{"formula": "HfF4 (100)", "case": "ligand transfer F* + CH3COOH → CH3COO* + HF, which hands CH3COO to a top Hf atom (originally bonded to 6 F), 1.52 nm² cell", "xc": "rev-vdW-DF2//r²SCAN+rVV10", "remark": "r2SCAN+rVV10 missed its lab check on barriers; the product has a lower form", "overall activation barrier including product desorption (maximum energy increase from any state to a subsequent one) [eV]": 1.53}
{"formula": "outward diffusion of N at the Si/Ti-terminated C54-TiSi2(131) surface", "case": "axes a < b < c, the most weakly bound atom of an adsorbed layer of 5.4 N atoms/nm² (4 per cell), with the others left on the surface, from its most stable site 2.15 to 4.3 Å deep to that up to 2.15 Å deep", "xc": "RPBE on rescaled rev-vdW-DF2 geometries", "remark": "not checked against measurements", "overall activation energy (no ZPE) [eV]": 1.20}
{"formula": "fluorinated hexagonal wurtzite (P6_3mc) ZnO(10-10) with 11.9 F/nm²", "case": "ligand transfer F* + SiCl2(CH3)2 → Cl* + SiFCl(CH3)2, which hands Cl to a top Zn atom (originally bonded to 4 F and 1 O), 1.34 nm² cell", "xc": "RPBE//r²SCAN+rVV10", "remark": "r2SCAN+rVV10 missed its lab check on barriers; a higher saddle may lie on the way; a more strongly bound state lies off this path; the surface is metastable, as it has a lower form", "overall activation barrier including product desorption (maximum energy increase from any state to a subsequent one) [eV]": 1.10}
{"formula": "a-InGaZnO4 with 6.9 OH/nm²", "case": "reaction O-H* + O-Zr(C5H5)(NMe2)2* → (O)2Zr(C5H5)(NMe2)* + HNMe2 (later ligand exchange; following O-H* + ZrCp(NMe2)3 → O-Zr(C5H5)(NMe2)2* + HNMe2; the grafted Zr is bonded to two O of the surface), 1.16 nm² cell", "xc": "HSE06-D3(BJ)//r²SCAN+rVV10", "remark": "r2SCAN+rVV10 missed its lab check on barriers; a higher saddle may lie on the way; may be largely strain; one patch of a glass that a learned potential made; the path ends above the lowest product, and the step's own rise may be far lower", "effective energy barrier including the desorption step (largest climb from any state to any later state) [eV]": 1.56}
{"formula": "near-surface B out-diffusion in Cu(110)", "case": "1.8 B atoms/nm², from its most stable site up to 2.15 Å deep to that on the surface", "xc": "RPBE on rescaled rev-vdW-DF2 geometries", "remark": "not checked against measurements; a host atom moved far off its site; the saddle leads to a state with a displaced host atom", "overall activation energy (no ZPE) [eV]": 0.25}
{"formula": "β-ZrF4(100)", "case": "ligand transfer F* + Hhfac → hfac* + HF, which hands hfac to a top Zr atom (originally bonded to 6 F), 1.54 nm² cell", "xc": "r²SCAN+rVV10", "remark": "this method missed its lab check on barriers; a more strongly bound state lies off this path", "overall activation barrier including product desorption (maximum energy increase from any state to a subsequent one) [eV]": 0.81}
{"formula": "CuCl (110)", "case": "ligand transfer Cl* + Ga(CH3)3 → CH3* + GaCl(CH3)2, which hands CH3 to a top Cu atom (originally bonded to 3 Cl), 1.60 nm² cell", "xc": "RPBE//r²SCAN+rVV10", "remark": "r2SCAN+rVV10 missed its lab check on barriers; a higher saddle may lie on the way; a lower path may exist; other bonds change too; the product has a lower form; the whole slab distorted, so it may not be the real surface", "overall activation barrier including product desorption (maximum energy increase from any state to a subsequent one) [eV]": 1.31}
{"formula": "boron in-diffusion at W(100)", "case": "1.2 B atoms/nm², from its most stable site on the surface to that up to 2.15 Å deep", "xc": "r²SCAN+rVV10 on rescaled rev-vdW-DF2 geometries", "remark": "not checked against measurements; the saddle leads to a state with a displaced host atom", "overall activation energy (no ZPE) [eV]": 2.57}
{"formula": "outward diffusion of O at the Si/Ti-terminated Ti5Si3(0001) surface", "case": "2.1 O atoms/nm², from its most stable site up to 2.15 Å deep to that on the surface", "xc": "BEEF-vdW on rescaled rev-vdW-DF2 geometries", "remark": "not checked against measurements", "overall activation energy (no ZPE) [eV]": 1.41}
{"formula": "a-Ta2O5 with 4.7 OH/nm²", "case": "reaction O-H* + Zr(NEtMe)4 → O-Zr(NEtMe)3* + HNEtMe (first ligand exchange), 1.27 nm² cell", "xc": "rev-vdW-DF2//r²SCAN+rVV10", "remark": "r2SCAN+rVV10 missed its lab check on barriers; no saddle was found; one patch of a glass that a learned potential made; the path ends above the lowest product, and the step's own rise may be far lower", "effective energy barrier including the desorption step (largest climb from any state to any later state) [eV]": 0.96}
{"formula": "hydroxyl-covered β-Ga2O3(010) surface bearing 5.8 terminal and 5.8 bridging OH groups nm⁻²", "case": "reaction O-H* + ZrCl4 → O-ZrCl3* + HCl (first ligand exchange), 1.37 nm² cell", "xc": "HSE06-D3(BJ)//r²SCAN+rVV10", "remark": "r2SCAN+rVV10 missed its lab check on barriers; other bonds change too; the path ends above the lowest product, and the step's own rise may be far lower", "effective energy barrier including the desorption step (largest climb from any state to any later state) [eV]": 0.98}
{"formula": "hydroxylated monoclinic HfO2(-111) surface bearing 2.3 terminal OH and 2.3 bridging OH per nm²", "case": "reaction O-H* + ZnCl2 → O-ZnCl* + HCl (first ligand exchange), 1.31 nm² cell", "xc": "HSE06-D3(BJ)//r²SCAN+rVV10", "remark": "r2SCAN+rVV10 missed its lab check on barriers; the path ends above the lowest product, and the step's own rise may be far lower", "overall Ea (max. rise from any state to a later state, incl. desorption) [eV]": 3.00}